DFT results

C₁₆H₁₁ClO (P1, no. 1), ε_biax = +1% in the (001) plane, all other strains zero | r2SCAN+D3(BJ)-ATM | harmonic mean of the directional hole effective masses: 2.895 m₀
YOI (R3̄m, no. 166), -1.2% equibiaxial strain in (0001) | rev-vdW-DF2 | harmonic mean of the directional hole effective masses: 0.645 m₀ | strain energy: 3.244 meV/atom | mean biaxial stress (tension positive): -1.823 GPa